DFT results

When ZrTiO2 (space group P321) is calculated with WC (remark: doubtful: it includes the strain energy of another functional's geometry), the energy of mixing from TiO and ZrO in the P-62m structure is 41.35 meV/atom.